Simulation summary

orthorhombic F4 Mg1 Sr1 in Cmc21, orthorhombic by DFT-PBEsol → net magnetic moment 0.00 μB per atom
tetragonal Th1 Y1 Zr1 in I4mm, tetragonal by DFT-r2SCAN → net magnetic moment 0.00 μB per atom
trigonal Ca1 Nb2 O6 in P-3, trigonal by DFT-HSE06 → net magnetic moment 0.00 μB per atom
orthorhombic Ca1 Sr1 Tl1 in Pnma, orthorhombic by DFT-PBEsol → net magnetic moment 0.00 μB per atom
trigonal Ga2 S1 in P-3m1, trigonal by r²SCAN+rVV10 → net magnetic moment 0.00 μB per atom
cubic Al1 Co1 Rh2 in Fm-3m, cubic by DFT-r2SCAN → net magnetic moment 0.75 μB per atom
monoclinic Bi1 O3 Sb1 in P21/c, monoclinic by DFT-r2SCAN → net magnetic moment 0.00 μB per atom
tetragonal In2 Mg1 P4 Sn1 in I-42m, tetragonal by r²SCAN+rVV10 → net magnetic moment 0.00 μB per atom